{"compound": "β-silicon nitride", "space_group": "P63/m, no. 176", "system": "interstitial C atom, charge 0, spin 1, about Cs symmetry, nucleus: Si with 3 N at 1.71 to 1.74 Å and 1 C at 1.86 Å, 2.35 Å from the atom with the most spin", "method": "r2SCAN on HSE06 geometries", "Voronoi atomic spin population ρ [electrons]": 0.055}
{"compound": "bare Mo(110) surface", "system": "full inhibitor layer of acetylacetone (enol) (bound by Hacac → C5H7O2* + ½ H2), 1.54 nm² periodic slab, molecular surface concentration 3.3 nm⁻²", "method": "RPBE//r2SCAN+rVV10", "remark": "r2SCAN+rVV10 missed its lab check on layers' densities and losses; this form may be reached only by further steps", "mean reaction energy, ΔE_rxn, per molecule [eV]": -0.38, "reaction energy of re-inserting the least stable molecule into the layer [eV]": 1.00}
{"compound": "SiCl2I* → SiClI* + Cl* on the Si-terminated TaSi2(10-12) surface", "method": "optB88-vdW//rev-vdW-DF2", "remark": "not checked against measurements", "ΔE_rxn (species adsorbed separately) [eV]": -0.07}
{"compound": "the gas-phase reaction AsH2(OEt) → AsH3 + MeCHO", "method": "CCSD(T)//PBE0-D3(BJ)", "remark": "not checked against measurements", "HTS − H_reactants at 298 K, single step [kJ/mol]": 289.1}
{"compound": "gaseous SiMe2(OMe)2", "system": "name: dimethoxydimethylsilane", "method": "PBE0-D3(BJ)//ωB97X-D3(BJ)", "remark": "not checked against measurements", "vertical ionization energy [eV]": 9.65, "adiabatic ionization energy [eV]": 9.08}
{"compound": "reaction Ni(iPr-amd)2* → Ni(iPr-amd)* + iPr-amd* on Ni/Si-terminated NiSi(111)", "system": "iPr-amd: N,N'-diisopropylacetamidinate", "method": "r2SCAN+rVV10//rev-vdW-DF2", "remark": "this method puts whole depositions too far uphill", "ΔE_rxn (species adsorbed separately) [eV]": -2.86}
{"compound": "second intermediate in the aqueous cleavage of the Ge-O bond of Ge(OH)3-OSi(OH)3 (a cluster model of SiGe's oxide) by acid hydrolysis with H3O⁺", "system": "3 further explicit waters, etchant at 1 mol/L, associative path; at this point: adduct", "method": "B3LYP-D4/C-PCM", "Ge–O distance to the leaving group [Å]": 2.158}
{"compound": "gaseous dichlorobis(cyclopentadienyl)zirconium (ZrCp2Cl2)", "system": "Zr atom (bonded to 2 Cl and 10 C), single molecule in vacuum", "method": "PBEsol ΔSCF on r2SCAN+rVV10 geometries", "remark": "its lab check passed, but lacked some of these elements; its calibration, in a metal, may not carry over; less sure for a transition metal in a compound", "Zr 3d5/2 core ionization energy (vacuum-level reference, calibrated using one measured peak) [eV]": 186.90}
{"compound": "InGaZnO4", "space_group": "P2/m", "system": "Al on Zn's site next to a vacancy of Zn, Ga and Zn ordered in rows, charge 0, spin 1/2, about C1 symmetry, nucleus: Al with 5 O at 1.81 to 1.98 Å, part of the defect, 4.08 Å from the atom with the most spin", "method": "HSE06 hybrid DFT", "remark": "this charge is never the stable one", "²⁷Al CQ [MHz]": 3.50, "η": 0.26, "Voronoi atomic spin population ρ [electrons]": 0.000}
{"compound": "AlN(10-10) fully covered with Al–NH2 and N–H groups (one adsorbate per top-layer Al or N)", "system": "band of the bend of NH bonded to three Al (12 modes per cell), slab model with a cell area of 0.9 nm²", "method": "r2SCAN+rVV10", "harmonic frequency ω of the band's lowest-frequency mode [cm⁻¹]": 938, "upper end of the band's harmonic frequency range [cm⁻¹]": 1036}
{"compound": "gaseous W(C2H4)(CO)5", "system": "name: pentacarbonyl(ethylene)tungsten", "method": "ωB97M-V//ωB97X-D3(BJ)", "remark": "not checked against measurements; far from the other functionals", "vertical ionization energy [eV]": 7.72, "adiabatic ionization energy [eV]": 7.52}
{"compound": "NH3 on S's site in free-standing monolayer 2H-MoS2", "method": "rev-vdW-DF2", "remark": "the same atoms are lower as another defect; not checked against measurements", "formation energy when neutral (from N2 gas, H2 gas and α-S) [eV]": 1.79}
{"compound": "the aqueous cleavage of the Si-N bond of Si(NHSiH3)2F-NHSiH3 (a cluster model of silicon nitride) by OH⁻ with N(CH3)4⁺", "system": "3 further explicit waters, etchant at 1 mol/L, its parts already together, associative path", "method": "r2SCAN-D4/SMD//B3LYP-D4", "remark": "this method missed its lab check; in ωB97M-V/SMD it lies below a neighboring minimum, so is no barrier from that side", "Gibbs free energy change from the isolated reactants to the second transition state (hydrogen transfer) at 25 °C [kJ/mol]": 1.7}
{"compound": "4H-silicon carbide", "system": "vacant C site next to Al on the Si site, 4H polytype, charge +1, on the C site with 4 Si at 1.89 Å and the Si site with 4 C at 1.88 to 1.89 Å, atom: C with 3 Si at 1.84 to 1.88 Å and 1 Al at 1.93 Å, 1.9 Å from the defect", "method": "r2SCAN meta-GGA", "remark": "the vacancy's electrons may be shared out unevenly", "QTAIM atomic charge of C in the ground state [e]": -2.78, "C Bader charge variation ΔQ with respect to the perfect lattice [e]": -0.05}
{"compound": "diamond cubic Si", "space_group": "Fd-3m", "system": "interstitial N, charge 0, Cs symmetry, local vibrational mode: the 2nd highest of 4", "method": "r2SCAN meta-GGA", "mode kinetic energy fraction on the defect N": 0.73, "fractional contribution to the mode kinetic energy from a Si neighbour 1.73 Å away from the N of the defect": 0.14, "fractional contribution to the mode kinetic energy from a Si neighbour 1.78 Å away from the N of the defect": 0.08, "fractional contribution to the mode kinetic energy from a Si neighbour 1.76 Å away from the N of the defect": 0.04, "angle between ⟨111⟩ and the displacement of the defect N atom [degrees]": 14}
{"compound": "gas-phase reaction HfCp(NEt2)3 → HfCp(NEt2)2 + NEt2", "method": "PBE0-D3(BJ)", "Hf-N bond length to the leaving ligand in the reactant [Å]": 2.058, "total Mayer-Wiberg bond order to the leaving ligand": 0.92, "relaxed force constant of the dissociating bond [N/m]": 278, "q_Bader(LG), reactant (LG = leaving group) [e]": -0.62, "electronic dissociation energy to frozen fragments [kJ/mol]": 405}
{"compound": "φ-AgIn2", "space_group": "I4/mcm", "system": "averaged over orientations, single crystal with fully diffuse surfaces", "method": "PBEsol + a Boltzmann size-effect model", "remark": "not checked against measurements; its bulk resistivity comes from a calculation that missed its lab check", "thin-film resistivity at 295 K and 5 nm thickness [μΩ cm]": 18.6, "thin-film resistivity at 295 K and 10 nm thickness [μΩ cm]": 14.2, "thin-film resistivity at 295 K and 20 nm thickness [μΩ cm]": 11.9, "thin-film resistivity at 295 K and 50 nm thickness [μΩ cm]": 10.5}
{"compound": "4-formula-unit SrTiO3 perovskite supercell with 3 Ba substituted for Sr", "system": "lowest-energy configuration found, zero stress, space group Pm, pseudocubic axes with a ≤ b ≤ c", "method": "DFT (PBEsol)", "remark": "the same calculation in PBEsol on the r2SCAN+rVV10 structure missed its lab check; a lower form of the perovskite cell exists", "a-axis high-frequency permittivity ε∞": 6.12, "ε∞ along b": 6.04, "electronic (ion-clamped) permittivity along c": 6.04}
{"compound": "α-quartz silica", "space_group": "P3221, no. 154", "system": "Te on the O site, spin magnetic moments of 2 and 1 μB in charge states +2 and +1, respectively, metastable in charge state +2", "method": "HSE06 hybrid DFT", "transition level ε(+1/+2) measured from the VBM [eV]": 1.75, "transition level ε(+1/+2) measured down from the CBM [eV]": 6.08}
{"compound": "F⁺ fragment ion production via e⁻ + TiF4(NH3) → TiF3(NH3) + F⁺ + 2e⁻ in the gas phase", "method": "B2GP-PLYP-D3(BJ)//ωB97X-D3(BJ)", "remark": "not checked against measurements", "thermochemical threshold at 0 K [eV]": 22.80}
{"compound": "rutile cell of 8 TiO2 formula units in which germanium replaces 1 of the titanium atoms", "system": "Cm phase, epitaxially strained in the (110) plane to match IrO2, ideal rutile parent axes ordered a ≤ b", "method": "r2SCAN+rVV10", "remark": "not checked against measurements; for one orientation of the dopants; undoped rutile TiO2 comes out much too soft; includes local shifts around the defects", "polar displacement parallel to a averaged over titanium sites [Å]": 0.005, "average Ti polar off-centering along b [Å]": 0.005, "mean polar displacement Δ_Ti along c [Å]": 0.146}
{"compound": "Al_Hf in a-HfO2 between ruthenium electrodes with (0001) surfaces", "system": "interface 1, a-HfO2 side, 8.5 Å from the electrode's surface plane, site bonded to 7 O, 10.5×10¹³ /cm²", "method": "LAK", "remark": "one site in one model; the defect moves or rebonds away from this site; includes a wider rearrangement of the stack; far spins add noise; not checked against measurements", "defect formation energy, Fermi level at that of the electrode, fcc Al and hcp Hf references [eV]": 2.01}
{"compound": "one lithium atom on an unsupported, defect-free monolayer of 1H-TaS2", "system": "at the saddle point for penetration through the sheet", "method": "rev-vdW-DF2", "energy required to deform the sheet [eV]": 1.50}
{"compound": "a-Hf2Si2O5N2", "system": "reaction Hf-O + H2O → Hf-OH + H-O of one molecule with one Hf-O bond, for cleavage of one 2.21 Å bond selected for a low transition-state energy, where the attacked Hf has 6 O neighbors and the departing O has 3 Hf neighbors, with angles of 99° and 137° to the bond at that O", "method": "r2SCAN+rVV10", "remark": "a learned potential made the glass", "computed electronic gap of the cell at k = 0 before the gas molecule enters [eV]": 3.14, "computed zone-centre energy gap of the cell before the neighbouring molecule reacts [eV]": 3.22}